Compound, Symmetry, Case, Method, Remark, Result
rock-salt-structured SrO with Sr-site Mg substitution (1 in 16 f.u.), -, unstressed, HSE06 on r2SCAN+rVV10 geometries, not checked against measurements, energy relative to 0.937 rock-salt SrO + 0.063 rock-salt MgO 96.0 meV per formula unit
gas-phase dissociative electron attachment e⁻ + NiCp(OH) → NiCp + OH⁻, -, -, CCSD(T)//ωB97X-D3(BJ), not checked against measurements, thermochemical threshold energy at 0 K 2.33 eV
F-covered AlN(0001) (3 F per 4 topmost Al), -, "intact adsorbed WF6, areal coverage of 1.00 per square nanometer", r2SCAN on r2SCAN+rVV10 geometries, the slab has an unscreened polarization field; a bond of the surface opens, shift of the vacuum level by the adsorbate (relative to the adsorbate-free surface) 0.20 eV
a-Ga-Zn-O (cation ratio Ga:Zn = 1:2), -, "O atom (bonded to 3 Ga; 2.02 Å from the defect) at an O vacancy (charge 0; the missing O was bonded to 3 Ga; nearest metals Ga at 1.4 Å, Ga at 1.7 Å, Ga at 2.4 Å, Zn at 3.4 Å and Zn at 3.7 Å)", HSE06 on r2SCAN geometries, such values missed their lab check; a learned potential made the glass; includes a lasting rearrangement of the glass, quadrupole coupling C_Q of ¹⁷O 5.69 MHz
Si(100)-(2×1):H with one H bonded to each Si of every dimer, -, "band of the antisymmetric N-C stretch of CH3 bonded to N (2 modes per cell) at the reacting site after the step Si-H* + HfCp(NMe2)3 → Si-Hf(C5H5)(NMe2)2* + HNMe2, 1.2 nm² surface cell", DFT-PBEsol, the product may have lower forms, harmonic wavenumber (intensity-weighted mean) 1172 cm-1
interstitial H atom near the interface of Al2SiO5 with GaN(0001), -, "2.4 Å into the GaN from interface 2, the N face, (000-1), of GaN against Al2SiO5, bonded to 1 Ga + 1 N at charge +1, bonded to 2 Ga at charge -1", DFT-HSE06, one site in one model; shallow levels aren't counted, stable charge across the gap of GaN 1 e
ZnInGaO4, #160, "Ta_Ga defect, modeled as ordered, charge state q = +2", r2SCAN + T-matrix, "not checked against measurements; the defect's scattering is probably a little low; a charged defect's resonance can depend on the cell's size; the real, disordered material conducts heat much less well", "lowest resonant phonon-scattering frequency (sharp or broad, from the scattering phase shifts) 3.0 THz"
metal-ferroelectric-metal stack of (111)-oriented Pca2_1 Hf0.5Zr0.5O2 and Ir(111) electrodes at zero bias, -, "6 cation planes thick, ordered alloy, fcc Ir strained to fit the film, abrupt single-domain model, polarization counted from cubic fluorite, with 1/2 O removed and 1/2 F added for each outermost cation at its top interface, polarized toward the top interface", RPBE on r2SCAN+rVV10 geometries, the same calculation in HSE06 missed its lab check, electron barrier (interface that the polarization points away from) 1.85 eV; electron barrier (interface that the polarization points toward) 1.84 eV; hole barrier (interface that the polarization points away from) 2.25 eV; hole barrier (interface that the polarization points toward) 2.27 eV
CCCHCHO adsorbed on Ir(100), -, -, rev-vdW-DF2, -, shortest bond from adsorbate C to surface Ir 2.01 Å; shortest bond from adsorbate O to surface Ir 2.00 Å; longest C-C bond length within the adsorbate 1.51 Å; C-H bond length within the adsorbate 1.10 Å; C-O bond length within the adsorbate 1.36 Å
gas-phase protolysis of the aluminum complex Al(CH3CH(CH3)O)(CH3)2 by HBr to give Al(CH3CH(CH3)O)(CH3)Br + CH4, -, -, transition-state theory with Eckart tunneling on PBE0-D3(BJ)//ωB97X-D3(BJ), the same calculation in ωB97M-V missed its lab check on rates, "log10 of the rate constant in cm³ molecule⁻¹ s⁻¹ (100 °C, high-pressure limit) -13.4; log10 of the rate constant in cm³ molecule⁻¹ s⁻¹ (200 °C, high-pressure limit) -13.4; log10 of the rate constant in cm³ molecule⁻¹ s⁻¹ (300 °C, high-pressure limit) -13.5; log10 of the rate constant in cm³ molecule⁻¹ s⁻¹ (400 °C, high-pressure limit) -13.4"
the first transition state in the aqueous oxidation of the Si-Si bond of SiH2(SiH3)-SiH3 (a cluster model of silicon) by HO2⁻, -, "2 further explicit waters, etchant at 1 mol/L, multistep oxidation; at this point: Si-O forms", ωB97M-V/SMD//B3LYP-D4, the vibrations don't confirm a saddle, Si-Si Wiberg bond order (bond to the leaving group) 1; intrinsic atomic orbital charge on the central Si 0.20 e; intrinsic atomic orbital charge on the leaving Si 0.43 e
GaN, -, "(Sn_Ga + F_i) complex, charge +1, spin 1/2, about C1 symmetry, nucleus: Ga with 4 N at 1.92 to 1.97 Å, 1.94 Å from the atom with the most spin", PBEsol on HSE06 geometries, -, quadrupole coupling eQVzz/h of ⁶⁹Ga -15.3 MHz; net spin on the atom (in its Voronoi cell) -0.004 electrons
"near-interface Ga vacancy, SiO2 on the polar faces of GaN", -, "3.9 Å into the GaN from interface 2 (N-face (000-1) GaN against SiO2), site bonded to 4 N", TASK, one site in one model; not converged with the cell's size; an unsure charge correction; the same calculation in HSE06 missed its lab check, effective correlation energy U (charge -2) 0.15 eV
rutile GeO2, -, "(Al_Ge + Al_Ge) complex, global-minimum configuration found for each charge state", DFT-HSE06, the supercell may bias an open shell's anisotropy; not checked against measurements, change in formation energy at a hydrostatic volume change of -1.5% (charge 0) 19 meV; change in formation energy at a hydrostatic volume change of +1.5% (charge 0) -24 meV; change in formation energy at -2% biaxial strain in the (001) plane (charge 0) 42 meV; change in formation energy at +2% biaxial strain in the (001) plane (charge 0) -38 meV; change in formation energy at -1% strain under uniaxial stress along [100] (charge 0) 5 meV; change in formation energy at +1% strain under uniaxial stress along [100] (charge 0) -6 meV
GaAs, -, "(Be_Ga + Ga_As) complex, charge -1, atom: Be with 3 As at 2.21 Å, part of the defect", DFT-r2SCAN, -, Bader charge of Be (ground state) 1.53 e
clean TiN(100) slab, -, "band of the Ti-O stretch of O bonded to Mo and Ti (mixed with the Mo-O stretch of O bonded to Mo and Ti; the higher in wavenumber of 2 such; one mode per cell) at the reacting site after the step MoO2Cl2 → MoO2Cl* + Cl*, 1.2 nm² surface cell", r2SCAN+rVV10, such values missed their lab check in r2SCAN+rVV10; the product may have lower forms, harmonic wavenumber 455 cm-1
a-Ga-Zn-O (cation ratio Ga:Zn = 1:5), -, "O atom (bonded to 1 Ga and 2 Zn; to 1 Ga and 3 Zn without the defect; 1.54 Å from the defect) at interstitial H (charge -1; as a hydroxyl; nearest metals Ga at 2.2 Å, Ga at 2.5 Å, Zn at 2.6 Å, Zn at 2.6 Å and Zn at 2.9 Å)", HSE06 on r2SCAN geometries, "such values missed their lab check; a learned potential made the glass; it may ionize in a larger cell; metals trap two of the electrons, and in HSE06 such forms are almost never as stable as charge +1", quadrupole coupling C_Q of ¹⁷O -3.65 MHz
reaction H2O + Si(OH)3(SiH(SiH3)2) → Si(OH)4 + SiH2(SiH3)2 in aqueous solution, -, "1 mol dm⁻³ in pure water, undissociated forms, no explicit solvent", ωB97M-V/SMD//B3LYP-D4, checked against only a few measurements, Gibbs energy of reaction at 25 °C -120.3 kJ/mol; electronic energy of reaction -100.6 kJ/mol
low-cristobalite SiO2 (101) facet terminated by single silanols at 4.9/nm², -, "N atom (in C4H11N2Sb; bonded to 2 C and Sb) of the adsorbed product of the step O-Sb(NMe2)2* + H → O-Sb(NMe2)(NMeCH2)* + H2 (earlier: Sb(NMe2)3 binds at O-H and loses NMe2 as HNMe2), areal coverage of 0.61 per square nanometer", r2SCAN+rVV10, the product may have lower forms, shortest bond length N-C 1.36 Å; longest bond length N-C 1.45 Å; bond length N-Sb 2.03 Å; height above the adsorbate-free surface's top heavy atom 2.0 Å
bare rutile TiO2(110), -, "ordered monolayer of the carboxylic acid C13H26O2 (R-COOH → RCOO* + H*, R = dodecyl, H* on a surface anion), molecular coverage 2.61 nm⁻², 1 per periodic cell", rev-vdW-DF2, this kind of calculation missed its lab check; sensitive to the slab's thickness; such changes were mostly too negative, "change in work function on coating (the step in the vacuum level, with no band bending) -1.47 eV"
hydroxylated monoclinic ZrO2(-111) surface (4.5 bridging OH/nm²), -, "Si atom (in C4H13N2Si; bonded to H and 2 N, and to O of the surface) of the adsorbed product of the step O-H* + SiH(NMe2)3 → O-SiH(NMe2)2* + HNMe2, areal coverage of 0.75 per square nanometer", HSE06 ΔSCF on r2SCAN+rVV10 geometries, not checked against measurements; the product may have lower forms, core-level Si 2p3/2 binding-energy shift (relative to Si bonded to H and 3 N in gaseous SiH(NMe2)3) -0.12 eV
zeta-Nb2O5, -, Au_i defect, r2SCAN with HSE06 band edges, a lower state may be missing, zero phonon line (hole capture at charge +2) 2.22 eV; relaxation energy (hole capture at charge +2) 1.22 eV; mean phonon energy (hole capture at charge +2) 49 meV; lower bound on the Huang Rhys factor (hole capture at charge +2) 24.9; classical barrier to nonradiative capture (hole capture at charge +2) 0.21 eV; emission width at 300 K (hole capture at charge +2) 0.67 eV
magnesium at the coincidence-lattice interface of iridium (111) with the tantalum-terminated (0001) face of WC-type TaN, -, "solute coverage 1 atom per 1.02 nm², 16:13 coincidence cell, 13.9° rotation, TaN strained 2.7% and 2.7%", DFT-r2SCAN, "not checked against measurements; an idealized interface, with no sites tried inside the TaN; the host has moments that may be an artifact; the conductor would break within itself first", free-surface segregation energy from a substitutional site in bulk Ir (negative if bound) (solute on the TaN fracture surface) 0.00 eV
a-In-Zn-O (cation ratio In:Zn = 5:1), -, "O atom (of a hydroxyl; neighbours Zn at 2.06 Å (which has 4 O), In at 2.21 Å (5 O), In at 2.46 Å (6 O); H at 0.972 Å; 0.97 Å from the defect) at an O vacancy holding two H (charge +2; as one H on metal and a hydroxyl; the missing O was bonded to 3 In; nearest metals In at 2.0 Å, In at 2.1 Å, In at 2.3 Å, Zn at 3.4 Å and In at 3.6 Å)", HSE06 ΔSCF on r2SCAN geometries, "a learned potential made the glass; without the cell's charged background, about 0.2 eV higher per unit of positive charge", core-level O 1s binding-energy shift (relative to its element's mean in the defect-free film) 1.83 eV